Simulation summary

| Formula | Symmetry | Case | experiment | Theory | Remark | Result |
|---|---|---|---|---|---|---|
| Cr₆CdGe | Pm3̄ | neutral Ge-on-Cd antisite, supercell size: 32 atoms | - | PBEsol | - | mean radial shift ⟨Δr⟩ of the defect's first neighbours (negative if inward) -0.069 Å; max. displacement of host atoms 0.069 Å |
| Mg₂PbO₄ | Fd3̄m | - | - | PBE+D3(BJ) | - | CBM effective mass 0.17 mₑ |
| In3AlGa2N6 | P31m | - | - | PET-OMat-S (machine-learned potential) | - | volume 13.7 Å^3/atom |
| Nb3B2 | P4/mbm | Cr substituting for Nb (6-fold site), 1 in 18 | - | PBEsol | - | average DOS within approximately ±0.4 eV of the Fermi level 0.328 states/eV per atom |
| ZrTiO₄ | Pmn2₁ | - | ZrTiO4 (orthorhombic, Pbcn): density = 5.15 g/cm³ (theoretical density from unit cell) | PBEsol | - | a 3.889 Å; length of lattice vector b 6.233 Å; lattice parameter c 9.272 Å; calculated density 3.001 g cm⁻³; ⟨dNN⟩ 1.882 Å; shortest interatomic distance 1.789 Å |
| InGa₃Se₂S₂ | P3m1 | Ge replacing Ga (next to 1 Ga and 3 S), Ge doping level: 8.33% | - | PBE+D3(BJ) | - | a 3.777 Å; lattice parameter c 15.91 Å; average nearest-neighbor distance at the 4-coordinate dopant site 2.473 Å; ΔV/V (per-atom volumes) 1.192 % |
| In₃PAsSb | Imm2 | - | - | r2SCAN | - | volume 29.6 Å^3/atom |
| SnCSi₂₂ | P1 | - | - | PBE | doubtful: it includes the strain energy of another functional's geometry | alloy formation enthalpy from the C2 parent compounds SnSi₁₁ and CSi₁₁ 10.53 meV/atom |